Relaxed structures from a DFT study of Ga at the Σ3 (111)[1-10] symmetric tilt grain boundary in bcc Mo

They can include metastable forms and reference structures, such as a clean host or a free molecule. Learned potentials proposed many of the starting structures, and made any amorphous part.

A periodic cell (1 Ga and 119 Mo atoms), relaxed in r2SCAN with the first 20 atoms held:
120
Lattice="8.9117 0 0 4.4559 7.7178 0 0 0 27.8113" pbc="T T T"
Mo 3.343 1.931 0.007
Mo 7.799 1.931 0.007
Mo 5.571 5.79 0.007
Mo 10.027 5.79 0.007
Mo 1.059 0.777 1.217
Mo 5.514 0.777 1.217
Mo 3.287 4.636 1.217
Mo 7.742 4.636 1.217
Mo 5.517 3.34 1.918
Mo 9.973 3.34 1.918
Mo 7.745 7.199 1.918
Mo 12.201 7.199 1.918
Mo 5.622 3.091 25.906
Mo 10.078 3.091 25.906
Mo 7.85 6.95 25.906
Mo 12.306 6.95 25.906
Mo 1.17 0.511 26.603
Mo 5.626 0.511 26.603
Mo 3.398 4.37 26.603
Mo 7.854 4.37 26.603
Mo 3.283 2.063 2.856
Mo 7.742 2.062 2.855
Mo 5.512 5.924 2.857
Mo 9.969 5.922 2.86
Mo 1.061 0.77 3.794
Mo 5.516 0.768 3.791
Mo 3.287 4.63 3.791
Mo 7.746 4.63 3.791
Mo 5.513 3.348 4.674
Mo 9.969 3.349 4.682
Mo 7.74 7.208 4.683
Mo 12.198 7.208 4.683
Mo 3.286 2.061 5.587
Mo 7.739 2.062 5.586
Mo 5.513 5.917 5.588
Mo 9.968 5.919 5.59
Mo 1.057 0.773 6.507
Mo 5.513 0.772 6.505
Mo 3.284 4.633 6.504
Mo 7.742 4.633 6.505
Mo 5.513 3.346 7.398
Mo 9.968 3.34 7.419
Mo 7.737 7.209 7.418
Mo 12.201 7.21 7.419
Mo 3.279 2.057 8.331
Mo 7.746 2.057 8.332
Mo 5.513 5.927 8.33
Mo 9.968 5.92 8.343
Mo 5.511 0.766 9.236
Mo 3.278 4.637 9.233
Mo 7.744 4.637 9.234
Mo 1.057 0.771 9.277
Mo 5.514 3.342 10.035
Mo 9.969 3.321 10.129
Mo 7.725 7.206 10.131
Mo 12.215 7.207 10.13
Mo 9.967 5.916 11.041
Mo 3.313 2.079 11.096
Mo 7.713 2.076 11.092
Mo 5.511 5.879 11.107
Mo 5.512 0.731 11.992
Mo 3.263 4.643 11.992
Mo 7.761 4.643 12
Mo 1.062 0.762 12.053
Ga 5.512 3.324 12.566
Mo 9.967 3.366 12.695
Mo 7.758 7.193 12.706
Mo 12.175 7.192 12.703
Mo 3.363 1.933 13.934
Mo 7.796 1.924 13.929
Mo 10.024 5.79 13.915
Mo 5.571 5.749 13.956
Mo 5.62 3.101 15.023
Mo 10.09 3.071 15.115
Mo 7.831 6.939 15.127
Mo 12.336 6.933 15.122
Mo 1.167 0.523 15.842
Mo 5.626 0.527 15.793
Mo 3.394 4.373 15.842
Mo 7.851 4.369 15.822
Mo 7.844 1.799 16.748
Mo 3.413 1.797 16.754
Mo 5.629 5.643 16.766
Mo 10.084 5.654 16.759
Mo 5.626 3.085 17.681
Mo 10.079 3.088 17.7
Mo 7.854 6.949 17.696
Mo 12.307 6.951 17.697
Mo 1.171 0.512 18.583
Mo 5.629 0.513 18.581
Mo 3.402 4.364 18.584
Mo 7.854 4.363 18.582
Mo 3.402 1.8 19.483
Mo 7.851 1.8 19.484
Mo 5.627 5.654 19.484
Mo 10.083 5.658 19.484
Mo 5.627 3.083 20.404
Mo 10.083 3.083 20.407
Mo 7.854 6.941 20.406
Mo 12.312 6.94 20.407
Mo 1.171 0.509 21.316
Mo 5.627 0.509 21.314
Mo 3.398 4.369 21.316
Mo 7.855 4.369 21.315
Mo 3.4 1.792 22.236
Mo 7.855 1.792 22.235
Mo 5.628 5.652 22.237
Mo 10.083 5.652 22.236
Mo 5.627 3.08 23.14
Mo 10.083 3.08 23.141
Mo 7.855 6.939 23.139
Mo 12.311 6.939 23.14
Mo 1.169 0.515 24.03
Mo 5.625 0.515 24.031
Mo 3.397 4.374 24.03
Mo 7.853 4.374 24.031
Mo 3.399 1.793 24.963
Mo 7.855 1.793 24.964
Mo 5.627 5.652 24.962
Mo 10.083 5.652 24.963

A periodic cell (1 Ga and 119 Mo atoms), relaxed in r2SCAN with the first 20 atoms held:
120
Lattice="8.9117 0 0 4.4559 7.7178 0 0 0 27.8113" pbc="T T T"
Mo 3.343 1.931 0.007
Mo 7.799 1.931 0.007
Mo 5.571 5.79 0.007
Mo 10.027 5.79 0.007
Mo 1.059 0.777 1.217
Mo 5.514 0.777 1.217
Mo 3.287 4.636 1.217
Mo 7.742 4.636 1.217
Mo 5.517 3.34 1.918
Mo 9.973 3.34 1.918
Mo 7.745 7.199 1.918
Mo 12.201 7.199 1.918
Mo 5.622 3.091 25.906
Mo 10.078 3.091 25.906
Mo 7.85 6.95 25.906
Mo 12.306 6.95 25.906
Mo 1.17 0.511 26.603
Mo 5.626 0.511 26.603
Mo 3.398 4.37 26.603
Mo 7.854 4.37 26.603
Mo 3.285 2.064 2.86
Mo 7.74 2.064 2.859
Mo 5.513 5.923 2.86
Mo 9.969 5.923 2.86
Mo 1.061 0.771 3.793
Mo 5.517 0.771 3.792
Mo 3.289 4.63 3.791
Mo 7.745 4.63 3.792
Mo 5.514 3.351 4.684
Mo 9.97 3.351 4.683
Mo 7.742 7.209 4.682
Mo 12.199 7.209 4.682
Mo 3.285 2.062 5.586
Mo 7.742 2.062 5.585
Mo 5.513 5.92 5.586
Mo 9.97 5.92 5.587
Mo 1.059 0.776 6.507
Mo 5.515 0.774 6.506
Mo 3.285 4.634 6.508
Mo 7.744 4.634 6.507
Mo 5.515 3.348 7.418
Mo 9.97 3.35 7.416
Mo 7.743 7.209 7.415
Mo 12.198 7.209 7.416
Mo 3.29 2.066 8.339
Mo 7.74 2.066 8.339
Mo 5.515 5.919 8.338
Mo 9.971 5.923 8.338
Mo 1.06 0.775 9.24
Mo 5.513 0.782 9.238
Mo 3.291 4.636 9.242
Mo 7.737 4.637 9.24
Mo 5.517 3.346 10.142
Mo 9.973 3.342 10.126
Mo 7.743 7.198 10.124
Mo 12.203 7.197 10.126
Mo 3.295 2.073 11.065
Mo 7.734 2.071 11.058
Mo 5.514 5.91 11.076
Mo 9.971 5.925 11.062
Mo 1.066 0.765 11.983
Mo 5.517 0.768 11.978
Mo 3.3 4.623 12.025
Mo 7.74 4.628 12.009
Mo 9.964 3.33 12.689
Mo 7.74 7.221 12.705
Mo 12.205 7.229 12.702
Mo 5.523 3.329 12.802
Mo 3.361 1.943 13.888
Mo 7.767 1.947 13.873
Mo 5.566 5.792 13.894
Mo 10.026 5.783 13.908
Mo 10.081 3.098 15.111
Mo 7.867 6.925 15.125
Mo 12.29 6.925 15.121
Ga 5.611 3.086 15.257
Mo 1.164 0.52 15.77
Mo 5.624 0.478 15.829
Mo 3.365 4.385 15.827
Mo 7.874 4.378 15.822
Mo 3.429 1.809 16.724
Mo 7.817 1.812 16.716
Mo 5.625 5.622 16.731
Mo 10.079 5.652 16.78
Mo 10.077 3.07 17.689
Mo 7.832 6.953 17.693
Mo 12.323 6.955 17.693
Mo 5.623 3.084 17.787
Mo 1.168 0.513 18.545
Mo 5.626 0.501 18.588
Mo 3.389 4.369 18.588
Mo 7.86 4.368 18.588
Mo 3.39 1.794 19.492
Mo 7.858 1.795 19.491
Mo 5.624 5.662 19.491
Mo 10.08 5.655 19.478
Mo 5.624 3.083 20.424
Mo 10.081 3.077 20.404
Mo 7.846 6.945 20.402
Mo 12.314 6.944 20.402
Mo 1.169 0.508 21.315
Mo 5.625 0.508 21.317
Mo 3.395 4.369 21.317
Mo 7.854 4.369 21.317
Mo 3.4 1.794 22.235
Mo 7.852 1.794 22.233
Mo 5.625 5.65 22.235
Mo 10.081 5.653 22.232
Mo 5.626 3.08 23.148
Mo 10.082 3.079 23.14
Mo 7.853 6.939 23.139
Mo 12.31 6.939 23.14
Mo 1.167 0.516 24.029
Mo 5.624 0.514 24.031
Mo 3.394 4.375 24.032
Mo 7.853 4.375 24.032
Mo 3.398 1.791 24.967
Mo 7.856 1.791 24.966
Mo 5.627 5.654 24.965
Mo 10.082 5.651 24.963

A periodic cell (1 Ga and 120 Mo atoms), relaxed in r2SCAN with the first 20 atoms held:
121
Lattice="8.9117 0 0 4.4559 7.7178 0 0 0 27.8113" pbc="T T T"
Mo 3.343 1.931 0.007
Mo 7.799 1.931 0.007
Mo 5.571 5.79 0.007
Mo 10.027 5.79 0.007
Mo 1.059 0.777 1.217
Mo 5.514 0.777 1.217
Mo 3.287 4.636 1.217
Mo 7.742 4.636 1.217
Mo 5.517 3.34 1.918
Mo 9.973 3.34 1.918
Mo 7.745 7.199 1.918
Mo 12.201 7.199 1.918
Mo 5.622 3.091 25.906
Mo 10.078 3.091 25.906
Mo 7.85 6.95 25.906
Mo 12.306 6.95 25.906
Mo 1.17 0.511 26.603
Mo 5.626 0.511 26.603
Mo 3.398 4.37 26.603
Mo 7.854 4.37 26.603
Mo 3.288 2.059 2.838
Mo 7.743 2.059 2.838
Mo 5.515 5.917 2.838
Mo 9.971 5.917 2.835
Mo 1.065 0.762 3.77
Mo 5.521 0.761 3.771
Mo 3.292 4.62 3.771
Mo 7.749 4.62 3.771
Mo 5.519 3.337 4.647
Mo 9.975 3.341 4.643
Mo 7.751 7.193 4.642
Mo 12.199 7.194 4.642
Mo 3.295 2.046 5.544
Mo 7.745 2.046 5.543
Mo 5.52 5.899 5.544
Mo 9.976 5.903 5.543
Mo 1.067 0.754 6.439
Mo 5.523 0.755 6.462
Mo 3.296 4.613 6.463
Mo 7.749 4.613 6.462
Mo 5.525 3.324 7.37
Mo 9.98 3.334 7.359
Mo 7.759 7.18 7.357
Mo 12.201 7.18 7.358
Mo 3.304 2.04 8.265
Mo 7.748 2.04 8.264
Mo 5.525 5.887 8.268
Mo 9.982 5.894 8.271
Mo 1.071 0.747 9.076
Mo 5.527 0.735 9.184
Mo 3.294 4.605 9.186
Mo 7.761 4.607 9.185
Mo 7.782 7.153 10.047
Mo 5.531 3.306 10.072
Mo 9.986 3.343 10.055
Mo 12.188 7.152 10.05
Mo 3.325 2.04 10.966
Mo 7.737 2.038 10.962
Mo 5.529 5.848 10.971
Mo 9.99 5.874 11.037
Mo 1.073 0.742 11.562
Mo 5.535 0.725 11.937
Mo 7.757 4.58 11.945
Mo 3.315 4.579 11.952
Mo 7.759 7.156 12.648
Mo 5.54 3.278 12.675
Mo 9.991 3.277 12.686
Mo 12.229 7.16 12.664
Ga 1.107 0.636 13.911
Mo 3.408 1.971 13.913
Mo 7.725 1.976 13.892
Mo 5.571 5.699 13.936
Mo 10.024 5.79 13.912
Mo 5.596 3.15 15.147
Mo 7.817 7.004 15.138
Mo 10.06 3.131 15.177
Mo 12.299 7.001 15.154
Mo 5.605 0.574 15.869
Mo 3.378 4.422 15.887
Mo 7.829 4.42 15.879
Mo 1.158 0.549 16.26
Mo 10.062 5.706 16.787
Mo 3.409 1.851 16.857
Mo 7.808 1.854 16.853
Mo 5.611 5.673 16.861
Mo 5.609 3.127 17.751
Mo 10.066 3.154 17.776
Mo 7.868 6.968 17.769
Mo 12.267 6.971 17.772
Mo 5.614 0.54 18.637
Mo 3.378 4.408 18.639
Mo 7.848 4.407 18.637
Mo 1.159 0.543 18.747
Mo 3.394 1.833 19.558
Mo 7.836 1.833 19.557
Mo 5.616 5.681 19.557
Mo 10.071 5.689 19.551
Mo 5.616 3.111 20.453
Mo 10.072 3.118 20.466
Mo 7.852 6.965 20.463
Mo 12.293 6.965 20.464
Mo 1.162 0.532 21.383
Mo 5.618 0.533 21.359
Mo 3.391 4.391 21.36
Mo 7.845 4.391 21.36
Mo 3.396 1.812 22.278
Mo 7.845 1.812 22.278
Mo 5.62 5.666 22.279
Mo 10.076 5.67 22.279
Mo 5.622 3.094 23.176
Mo 10.078 3.098 23.18
Mo 7.853 6.951 23.181
Mo 12.302 6.951 23.181
Mo 1.164 0.525 24.052
Mo 5.621 0.525 24.052
Mo 3.393 4.384 24.052
Mo 7.849 4.384 24.052
Mo 3.397 1.799 24.984
Mo 7.852 1.799 24.984
Mo 5.625 5.657 24.985
Mo 10.081 5.657 24.987

A periodic cell (1 Ga and 119 Mo atoms), relaxed in r2SCAN with the first 20 atoms held:
120
Lattice="8.9117 0 0 4.4559 7.7178 0 0 0 27.8113" pbc="T T T"
Mo 3.343 1.931 0.007
Mo 7.799 1.931 0.007
Mo 5.571 5.79 0.007
Mo 10.027 5.79 0.007
Mo 1.059 0.777 1.217
Mo 5.514 0.777 1.217
Mo 3.287 4.636 1.217
Mo 7.742 4.636 1.217
Mo 5.517 3.34 1.918
Mo 9.973 3.34 1.918
Mo 7.745 7.199 1.918
Mo 12.201 7.199 1.918
Mo 5.622 3.091 25.906
Mo 10.078 3.091 25.906
Mo 7.85 6.95 25.906
Mo 12.306 6.95 25.906
Mo 1.17 0.511 26.603
Mo 5.626 0.511 26.603
Mo 3.398 4.37 26.603
Mo 7.854 4.37 26.603
Mo 3.286 2.064 2.858
Mo 7.739 2.064 2.858
Mo 5.512 5.922 2.858
Mo 9.968 5.923 2.864
Mo 1.06 0.77 3.785
Mo 5.515 0.77 3.789
Mo 3.287 4.63 3.79
Mo 7.744 4.63 3.789
Mo 5.512 3.349 4.681
Mo 9.968 3.345 4.682
Mo 7.736 7.211 4.684
Mo 12.2 7.211 4.683
Mo 3.284 2.061 5.585
Mo 7.738 2.061 5.585
Mo 5.511 5.919 5.584
Mo 9.967 5.919 5.582
Mo 1.055 0.776 6.514
Mo 5.511 0.768 6.503
Mo 3.277 4.636 6.505
Mo 7.745 4.636 6.504
Mo 5.511 3.347 7.412
Mo 9.967 3.353 7.406
Mo 7.743 7.203 7.405
Mo 12.19 7.202 7.406
Mo 3.293 2.067 8.324
Mo 7.728 2.067 8.322
Mo 5.511 5.91 8.325
Mo 9.965 5.924 8.355
Mo 1.054 0.772 9.193
Mo 5.51 0.767 9.232
Mo 3.276 4.635 9.233
Mo 7.742 4.635 9.232
Mo 5.513 3.337 10.111
Mo 9.967 3.31 10.124
Mo 7.71 7.213 10.129
Mo 12.226 7.213 10.127
Mo 7.718 2.07 11.046
Mo 3.3 2.07 11.052
Mo 5.51 5.893 11.061
Mo 9.963 5.921 11.062
Mo 5.516 0.753 11.973
Mo 3.284 4.617 11.964
Mo 7.744 4.616 11.97
Ga 1.05 0.776 12.056
Mo 5.507 3.334 12.719
Mo 9.97 3.385 12.722
Mo 7.769 7.174 12.703
Mo 12.163 7.169 12.709
Mo 3.312 1.916 13.877
Mo 7.833 1.909 13.88
Mo 5.569 5.787 13.892
Mo 10.021 5.798 13.889
Mo 5.633 3.079 15.137
Mo 10.083 3.087 15.149
Mo 7.839 6.953 15.13
Mo 12.325 6.951 15.135
Mo 5.626 0.521 15.834
Mo 3.402 4.377 15.831
Mo 7.852 4.379 15.833
Mo 1.173 0.52 15.875
Mo 10.087 5.662 16.743
Mo 3.406 1.801 16.764
Mo 7.856 1.8 16.767
Mo 5.63 5.651 16.766
Mo 5.626 3.092 17.704
Mo 10.082 3.1 17.709
Mo 7.86 6.947 17.706
Mo 12.305 6.947 17.706
Mo 1.174 0.512 18.578
Mo 5.63 0.51 18.587
Mo 3.399 4.372 18.589
Mo 7.861 4.372 18.589
Mo 3.403 1.802 19.497
Mo 7.856 1.802 19.497
Mo 5.629 5.658 19.497
Mo 10.085 5.66 19.498
Mo 5.629 3.085 20.413
Mo 10.085 3.081 20.414
Mo 7.854 6.946 20.413
Mo 12.316 6.946 20.413
Mo 1.173 0.511 21.323
Mo 5.628 0.512 21.321
Mo 3.401 4.37 21.321
Mo 7.856 4.37 21.321
Mo 3.401 1.794 22.241
Mo 7.856 1.794 22.241
Mo 5.629 5.652 22.242
Mo 10.085 5.653 22.238
Mo 5.629 3.081 23.145
Mo 10.085 3.082 23.145
Mo 7.857 6.939 23.146
Mo 12.312 6.939 23.146
Mo 1.169 0.517 24.032
Mo 5.626 0.516 24.032
Mo 3.397 4.375 24.032
Mo 7.854 4.375 24.032
Mo 3.4 1.793 24.965
Mo 7.856 1.793 24.965
Mo 5.628 5.652 24.966
Mo 10.083 5.652 24.967

A periodic cell (1 Ga and 119 Mo atoms), relaxed in r2SCAN with the first 20 atoms held:
120
Lattice="8.9117 0 0 4.4559 7.7178 0 0 0 27.8113" pbc="T T T"
Mo 3.343 1.931 0.007
Mo 7.799 1.931 0.007
Mo 5.571 5.79 0.007
Mo 10.027 5.79 0.007
Mo 1.059 0.777 1.217
Mo 5.514 0.777 1.217
Mo 3.287 4.636 1.217
Mo 7.742 4.636 1.217
Mo 5.517 3.34 1.918
Mo 9.973 3.34 1.918
Mo 7.745 7.199 1.918
Mo 12.201 7.199 1.918
Mo 5.622 3.091 25.906
Mo 10.078 3.091 25.906
Mo 7.85 6.95 25.906
Mo 12.306 6.95 25.906
Mo 1.17 0.511 26.603
Mo 5.626 0.511 26.603
Mo 3.398 4.37 26.603
Mo 7.854 4.37 26.603
Mo 3.285 2.064 2.857
Mo 7.741 2.064 2.857
Mo 5.513 5.922 2.857
Mo 9.969 5.922 2.856
Mo 1.062 0.77 3.791
Mo 5.518 0.769 3.79
Mo 3.289 4.63 3.791
Mo 7.746 4.629 3.791
Mo 5.515 3.349 4.678
Mo 9.971 3.35 4.676
Mo 7.744 7.207 4.677
Mo 12.198 7.208 4.677
Mo 3.287 2.059 5.58
Mo 7.743 2.059 5.58
Mo 5.515 5.918 5.581
Mo 9.971 5.918 5.583
Mo 1.06 0.774 6.499
Mo 5.516 0.774 6.501
Mo 3.289 4.631 6.5
Mo 7.743 4.631 6.5
Mo 5.516 3.346 7.409
Mo 9.972 3.343 7.409
Mo 7.742 7.207 7.408
Mo 12.203 7.208 7.409
Mo 3.29 2.062 8.326
Mo 7.743 2.062 8.325
Mo 5.516 5.919 8.325
Mo 9.973 5.92 8.323
Mo 1.061 0.773 9.244
Mo 5.516 0.77 9.234
Mo 3.287 4.634 9.235
Mo 7.747 4.634 9.234
Mo 5.52 3.337 10.118
Mo 9.975 3.345 10.116
Mo 7.754 7.194 10.114
Mo 12.196 7.194 10.116
Mo 3.293 2.062 11.058
Mo 7.74 2.063 11.055
Mo 5.517 5.916 11.057
Mo 9.975 5.919 11.08
Mo 1.065 0.766 11.947
Mo 5.521 0.767 11.994
Mo 3.294 4.621 11.989
Mo 7.75 4.621 11.989
Mo 5.517 3.349 12.683
Mo 9.974 3.321 12.689
Mo 7.743 7.2 12.676
Mo 12.213 7.205 12.683
Mo 3.32 1.914 13.946
Mo 7.803 1.924 13.935
Mo 5.57 5.828 13.946
Mo 10.031 5.777 13.94
Mo 5.617 3.085 15.1
Mo 10.072 3.129 15.117
Mo 7.89 6.927 15.103
Mo 12.263 6.933 15.111
Ga 1.169 0.507 15.765
Mo 5.617 0.523 15.861
Mo 3.388 4.386 15.851
Mo 7.846 4.385 15.854
Mo 3.414 1.81 16.769
Mo 7.831 1.811 16.764
Mo 5.622 5.633 16.777
Mo 10.081 5.654 16.763
Mo 5.621 3.094 17.711
Mo 10.077 3.058 17.692
Mo 7.822 6.964 17.698
Mo 12.332 6.965 17.697
Mo 1.169 0.512 18.629
Mo 5.624 0.506 18.59
Mo 3.391 4.374 18.593
Mo 7.858 4.374 18.591
Mo 3.406 1.805 19.498
Mo 7.842 1.805 19.497
Mo 5.624 5.647 19.501
Mo 10.081 5.657 19.468
Mo 5.625 3.084 20.41
Mo 10.08 3.089 20.417
Mo 7.857 6.94 20.417
Mo 12.303 6.941 20.417
Mo 1.17 0.51 21.308
Mo 5.625 0.505 21.317
Mo 3.391 4.372 21.319
Mo 7.859 4.373 21.318
Mo 3.399 1.794 22.237
Mo 7.853 1.794 22.237
Mo 5.626 5.653 22.238
Mo 10.081 5.653 22.24
Mo 5.626 3.081 23.141
Mo 10.082 3.076 23.139
Mo 7.85 6.942 23.14
Mo 12.314 6.942 23.139
Mo 1.168 0.516 24.038
Mo 5.624 0.516 24.033
Mo 3.395 4.375 24.034
Mo 7.853 4.375 24.033
Mo 3.4 1.794 24.964
Mo 7.854 1.794 24.964
Mo 5.627 5.651 24.965
Mo 10.083 5.651 24.959

A periodic cell (1 Ga and 119 Mo atoms), relaxed in r2SCAN with the first 20 atoms held:
120
Lattice="8.9117 0 0 4.4559 7.7178 0 0 0 27.8113" pbc="T T T"
Mo 3.343 1.931 0.007
Mo 7.799 1.931 0.007
Mo 5.571 5.79 0.007
Mo 10.027 5.79 0.007
Mo 1.059 0.777 1.217
Mo 5.514 0.777 1.217
Mo 3.287 4.636 1.217
Mo 7.742 4.636 1.217
Mo 5.517 3.34 1.918
Mo 9.973 3.34 1.918
Mo 7.745 7.199 1.918
Mo 12.201 7.199 1.918
Mo 5.622 3.091 25.906
Mo 10.078 3.091 25.906
Mo 7.85 6.95 25.906
Mo 12.306 6.95 25.906
Mo 1.17 0.511 26.603
Mo 5.626 0.511 26.603
Mo 3.398 4.37 26.603
Mo 7.854 4.37 26.603
Mo 3.285 2.065 2.858
Mo 7.74 2.064 2.859
Mo 5.512 5.923 2.858
Mo 9.969 5.923 2.859
Mo 1.065 0.774 3.795
Mo 5.513 0.774 3.795
Mo 3.289 4.626 3.795
Mo 7.745 4.63 3.792
Mo 5.516 3.351 4.686
Mo 9.967 3.351 4.686
Mo 7.742 7.209 4.684
Mo 12.197 7.209 4.679
Mo 3.285 2.062 5.592
Mo 7.741 2.056 5.586
Mo 5.508 5.925 5.587
Mo 9.974 5.925 5.586
Mo 1.058 0.775 6.5
Mo 5.514 0.775 6.501
Mo 3.286 4.635 6.5
Mo 7.742 4.635 6.512
Mo 5.522 3.355 7.407
Mo 9.962 3.355 7.406
Mo 7.742 7.2 7.41
Mo 12.198 7.208 7.43
Mo 3.286 2.065 8.319
Mo 7.742 2.055 8.324
Mo 5.505 5.928 8.323
Mo 9.978 5.928 8.323
Mo 7.742 4.634 9.237
Mo 1.077 0.789 9.254
Mo 5.495 0.788 9.254
Mo 3.286 4.612 9.252
Mo 5.546 3.36 10.11
Mo 9.946 3.358 10.11
Mo 7.744 7.16 10.109
Mo 12.2 7.203 10.114
Ga 3.291 2.049 11.095
Mo 7.742 2.079 11.064
Mo 5.526 5.915 11.057
Mo 9.959 5.916 11.056
Mo 1.016 0.745 11.993
Mo 5.567 0.742 12
Mo 3.289 4.672 11.976
Mo 7.746 4.628 12.099
Mo 5.438 3.306 12.671
Mo 10.05 3.306 12.665
Mo 12.2 7.2 12.689
Mo 7.742 7.273 12.67
Mo 3.337 1.936 13.89
Mo 7.803 1.924 13.942
Mo 5.563 5.774 13.927
Mo 10.032 5.77 13.93
Mo 5.656 3.095 15.107
Mo 10.041 3.095 15.111
Mo 7.849 6.911 15.092
Mo 12.304 6.942 15.112
Mo 1.173 0.517 15.82
Mo 5.612 0.516 15.819
Mo 3.392 4.36 15.813
Mo 7.848 4.374 15.864
Mo 3.395 1.793 16.751
Mo 7.85 1.784 16.774
Mo 5.618 5.656 16.767
Mo 10.084 5.656 16.768
Mo 5.617 3.084 17.692
Mo 10.079 3.084 17.693
Mo 7.849 6.949 17.692
Mo 12.304 6.943 17.689
Mo 1.174 0.509 18.585
Mo 5.618 0.508 18.585
Mo 3.396 4.36 18.585
Mo 7.851 4.367 18.584
Mo 3.396 1.796 19.489
Mo 7.852 1.794 19.488
Mo 5.623 5.654 19.487
Mo 10.081 5.654 19.487
Mo 5.625 3.082 20.41
Mo 10.079 3.082 20.409
Mo 7.851 6.938 20.409
Mo 12.308 6.94 20.408
Mo 1.169 0.507 21.315
Mo 5.624 0.507 21.315
Mo 3.397 4.367 21.315
Mo 7.853 4.367 21.318
Mo 3.397 1.791 22.235
Mo 7.853 1.791 22.238
Mo 5.625 5.65 22.237
Mo 10.082 5.65 22.236
Mo 5.626 3.078 23.141
Mo 10.082 3.078 23.141
Mo 7.854 6.938 23.141
Mo 12.31 6.937 23.139
Mo 1.168 0.514 24.031
Mo 5.623 0.515 24.031
Mo 3.396 4.373 24.031
Mo 7.851 4.373 24.031
Mo 3.399 1.792 24.965
Mo 7.855 1.792 24.963
Mo 5.627 5.651 24.963
Mo 10.083 5.651 24.963

A periodic cell (1 Ga and 119 Mo atoms), relaxed in r2SCAN with the first 20 atoms held:
120
Lattice="8.9117 0 0 4.4559 7.7178 0 0 0 27.8113" pbc="T T T"
Mo 3.343 1.931 0.007
Mo 7.799 1.931 0.007
Mo 5.571 5.79 0.007
Mo 10.027 5.79 0.007
Mo 1.059 0.777 1.217
Mo 5.514 0.777 1.217
Mo 3.287 4.636 1.217
Mo 7.742 4.636 1.217
Mo 5.517 3.34 1.918
Mo 9.973 3.34 1.918
Mo 7.745 7.199 1.918
Mo 12.201 7.199 1.918
Mo 5.622 3.091 25.906
Mo 10.078 3.091 25.906
Mo 7.85 6.95 25.906
Mo 12.306 6.95 25.906
Mo 1.17 0.511 26.603
Mo 5.626 0.511 26.603
Mo 3.398 4.37 26.603
Mo 7.854 4.37 26.603
Mo 3.283 2.062 2.861
Mo 7.739 2.062 2.859
Mo 5.511 5.922 2.861
Mo 9.968 5.922 2.86
Mo 1.059 0.768 3.791
Mo 5.514 0.768 3.79
Mo 3.286 4.628 3.791
Mo 7.742 4.628 3.792
Mo 5.511 3.347 4.681
Mo 9.965 3.347 4.681
Mo 7.738 7.205 4.682
Mo 12.194 7.206 4.683
Mo 3.281 2.058 5.584
Mo 7.737 2.056 5.585
Mo 5.507 5.916 5.584
Mo 9.966 5.916 5.584
Mo 1.056 0.772 6.505
Mo 5.505 0.772 6.507
Mo 3.281 4.625 6.505
Mo 7.736 4.628 6.506
Mo 5.509 3.343 7.413
Mo 9.962 3.343 7.413
Mo 7.735 7.2 7.41
Mo 12.191 7.201 7.418
Mo 3.279 2.056 8.332
Mo 7.735 2.054 8.328
Mo 5.502 5.919 8.328
Mo 9.966 5.918 8.328
Mo 1.053 0.772 9.241
Mo 5.5 0.771 9.242
Mo 3.277 4.621 9.238
Mo 7.734 4.626 9.235
Mo 5.519 3.338 10.12
Mo 9.953 3.339 10.122
Mo 7.737 7.179 10.119
Mo 12.187 7.201 10.138
Mo 5.494 5.919 11.05
Mo 3.277 2.052 11.077
Mo 7.732 2.051 11.062
Mo 9.968 5.918 11.054
Mo 1.062 0.765 12.004
Mo 5.488 0.769 12.023
Mo 3.279 4.622 11.984
Mo 7.74 4.606 11.996
Mo 9.955 3.347 12.703
Mo 5.518 3.36 12.688
Mo 7.726 7.15 12.662
Mo 12.188 7.194 12.698
Ga 3.343 1.935 13.912
Mo 7.79 1.901 13.909
Mo 5.542 5.796 13.916
Mo 10.036 5.793 13.914
Mo 5.648 3.084 15.139
Mo 7.852 6.93 15.116
Mo 12.3 6.941 15.123
Mo 10.031 3.098 15.158
Mo 1.168 0.52 15.821
Mo 5.618 0.514 15.837
Mo 3.387 4.352 15.797
Mo 7.838 4.385 15.829
Mo 3.391 1.795 16.747
Mo 7.848 1.783 16.773
Mo 5.614 5.655 16.762
Mo 10.083 5.657 16.768
Mo 5.626 3.095 17.704
Mo 10.062 3.095 17.704
Mo 7.844 6.935 17.7
Mo 12.305 6.939 17.684
Mo 1.17 0.51 18.583
Mo 5.616 0.51 18.585
Mo 3.393 4.361 18.582
Mo 7.848 4.368 18.588
Mo 3.392 1.797 19.491
Mo 7.849 1.792 19.495
Mo 5.618 5.658 19.494
Mo 10.08 5.659 19.494
Mo 5.622 3.082 20.411
Mo 10.076 3.082 20.412
Mo 7.849 6.939 20.41
Mo 12.305 6.94 20.404
Mo 1.169 0.511 21.317
Mo 5.619 0.51 21.318
Mo 3.394 4.364 21.315
Mo 7.85 4.368 21.317
Mo 3.396 1.791 22.238
Mo 7.851 1.791 22.238
Mo 5.623 5.652 22.237
Mo 10.081 5.652 22.238
Mo 5.625 3.08 23.141
Mo 10.081 3.08 23.141
Mo 7.852 6.938 23.142
Mo 12.309 6.937 23.14
Mo 1.166 0.514 24.032
Mo 5.623 0.515 24.032
Mo 3.395 4.374 24.032
Mo 7.851 4.374 24.031
Mo 3.398 1.792 24.962
Mo 7.854 1.792 24.962
Mo 5.626 5.652 24.963
Mo 10.082 5.652 24.963
